First-principles data

crystal	space group	functional	average volume per atom [Å^3/atom]
Sc3RuPt2	P4/mmm	r²SCAN+D3(BJ)+SOC	17